First-principles data

| formula | symmetry | case | measured | method | remark | result |
|---|---|---|---|---|---|---|
| BrCu₂I | P4̄m2 | - | - | DFT (PBEsol) | - | atomic volume 23.9 A^3/atom |
| As₃Ga₂In₂Sb | Amm2 | - | - | MACE-MPA-0 (machine-learned potential) | - | atomic volume 28.3 A^3/atom |
| InGa2N3 | Cmc21 | (100) surface, 10.0 Å film | - | PW91 | - | valence band maximum below the vacuum level 6.05 eV |
| TiVC2 | P4/mmm | - | - | DFT (r2SCAN) | without LO-TO splitting | top zone-centre optical mode 682 1/cm |
| α-aluminum hydride | - | - | formation enthalpy -11 kJ/mol (298 K, polymeric solid) | PBEsol+D3(BJ) | doubtful: it includes the strain energy of another functional's geometry | E_form -0.03 eV per atom |
| Al₆As₃P₂Sb | Cm | - | - | DFT (PBE) | - | atomic volume 23.6 A^3/atom |
| HCdOCl | P63mc | P substituting for O, 1 in 8 | - | DFT (r2SCAN) | - | net μ_spin per cell 1 μB |
| AlInN₄Y₂ | P3m1 | (112̄0) surface, 9.0 Å thick | - | RPBE | - | electron affinity χ 2.09 eV |
| CuGaOS | P3m1 | (112̄0) surface, 5.2 Å thick | - | DFT (PBEsol) | - | density of states within about 0.2 eV of the Fermi energy 0.190 states/eV per atom |
| Ga₃SSe₂ | Cm | nanosheet, 1-layer slab | - | HSE06@PBE | - | electron affinity χ 3.44 eV |
| Ge₃Si | R3̄m | Si(Ge)× (site 1 of 3), 72-atom cell, Si-rich growth conditions | - | DFT (r2SCAN) | doubtful: it includes the strain energy of another functional's geometry | E_f 0.09 eV |
| CoMoTa₂ | Fm3̄m | (110) surface, 8.9 Å thick | - | DFT-LDA | - | net magnetization 0.09 μB/atom |
| CeOPRu | P4/nmm | - | - | DFT (PBEsol) | doubtful | density of states within about 0.2 eV of the Fermi energy 1.015 states/eV per atom |
| magnesium orthosilicate (Mg₂SiO₄) | P3̄m1 | - | Mg2SiO4 (forsterite, Pnma): band gap 8.7 eV (300 K, normal-incidence specular reflectance) | DFT (r2SCAN) | - | computed largest energy gap near the Fermi level 5.452 eV; computed energy separation between the highest filled and lowest empty states 5.452 eV |
| Ag₃V | Pm3̄m | (111) surface, 4.8 Å thick | - | DFT-LDA | - | electron work function 4.60 eV |
| IrRu | R3̄m | Ag(Ir), 1/16 substitution | - | DFT (PBE) | - | energy of substitution 1.88 eV |